Compound	Case	Theory	Remark	Result
amorphous HfO2 with 6.7 OH per nm²	C atom (in a molecule with no bond to the surface; bonded to 3 H and S) of intact adsorbed MeSO3H, coverage 0.84 per nm²	HSE06 ΔSCF on r2SCAN+rVV10 geometries	not checked against measurements; one small patch, and a learned potential made the glass; at best metastable, as a reacted form is lower	C 1s core-electron binding energy shift (ΔCEBE) from C attached to 3 H and one S in gaseous MsOH -1.80 eV
amorphous SiO2 with 4.1 OH groups/nm²	C atom (in C3H7O2V; bonded to 3 H and C; one of 2 alike) of the adsorbed product of the step O-H* + O-VO(OiPr)2* → (O)2VO(OiPr)* + iPrOH (earlier: VO(OiPr)3 binds at O-H and loses OiPr as iPrOH), adsorption density 0.69 nm⁻²	PBEsol ΔSCF on r2SCAN+rVV10 geometries	not checked against measurements; one small patch, and a learned potential made the glass; the surface is metastable, as it has a lower form; the product may have lower forms	core-level C 1s binding-energy shift (relative to C bonded to 3 H and C in gaseous VO(OiPr)3) 0.10 eV
hydroxylated α-Al2O3(0001), with 15.3 bridging OH per nm²	C atom (in a molecule with no bond to the surface; bonded to H, C and N; one of 2 alike) of intact adsorbed 1,3-dimethylimidazol-2-ylidene, coverage 0.73 per nm²	HSE06 ΔSCF on r2SCAN+rVV10 geometries	not checked against measurements	core-level C 1s binding-energy shift (relative to C bonded to H, C and N in gaseous IMe) -0.25 eV